Compound; Case; Functional; Remark; Log10 of the rate constant of crossing the barrier in s⁻¹ (from the adsorbed state, 25 °C); Log10 of the rate constant of crossing the barrier in s⁻¹ (from the adsorbed state, 250 °C); Log10 of the rate constant of crossing the barrier in s⁻¹ (from the adsorbed state, 600 °C)
NH2/NH-terminated β-Si3N4(0001) (6.0 NH2/nm², 6.0 NH/nm²); etch step (*N)2(*NH)Si(SH) + HCl(g) → (*N)2(*NH)SiCl + H2S(g) (HCl replacing SH), periodic slab with a lateral area of 1.50 nm²; transition-state theory on rev-vdW-DF2//r2SCAN+rVV10; "r2SCAN+rVV10 missed its lab check on barriers; a higher saddle may lie on the way; a lower path may exist; a proton is already shared or passed in the adsorbed state; the saddle may be that of another motion"; -18.8; -4.6; 3.0